Calculated properties

Al2Ti (Cmmm), Al on Ti's site paired with one Ti vacancy, with the a axis shorter than b / RPBE + transition-state theory with r2SCAN vibrations (remark: the same calculation in r2SCAN missed its lab check on diffusion in compounds; uses lower magnetic states in which it wasn't relaxed) / log10 of the defect's own diffusion coefficient in cm²/s at 300 °C (along a): -21.1
loss of the last ligand from Al(N(CH3)3)* to form Al* and N(CH3)3* on Mo(110) / harmonic transition-state theory on optB88-vdW//rev-vdW-DF2 (remark: the same calculation in rev-vdW-DF2 missed its lab check on barriers) / log10 of the forward rate constant in s⁻¹ (200 °C): 4.0 / log10 of the forward rate constant in s⁻¹ (300 °C): 5.6 / log10 of the forward rate constant in s⁻¹ (400 °C): 6.7 / log10 of the backward rate constant in s⁻¹ (300 °C, per site at unit coverages): 7.7
V_O with 2 added H near the a-Al2O3/a-InGa3Zn2O8 interface, 0.8 Å into the amorphous InGa3Zn2O8 from interface 2 / r²SCAN (remark: one site in one model; a lower structure may be missing; the passivant doesn't stay bonded at the defect; not checked against measurements) / passivation reaction energy (negative if exothermic) exchanging atoms with H2 molecules (Fermi level at mid-gap of amorphous InGa3Zn2O8): -2.80 eV
hydroxyl-terminated hexagonal La2O3(0001) with a surface OH density of 10.0 nm⁻², C atom (in C4H12HfN2; bonded to 3 H and N; one of 4 alike) of the adsorbed product of the step O-H* + O-Hf(NMe2)3* → (O)2Hf(NMe2)2* + HNMe2 (earlier: Hf(NMe2)4 binds at O-H and loses NMe2 as HNMe2), coverage 0.83 per nm² / HSE06 ΔSCF on r2SCAN+rVV10 geometries (remark: not checked against measurements; one of several forms of this termination; the surface is metastable, as it has a lower form; the product may have lower forms; a little less sure, as it converged slowly) / core-level C 1s binding-energy shift (relative to C bonded to 3 H and N in gaseous Hf(NMe2)4): -1.63 eV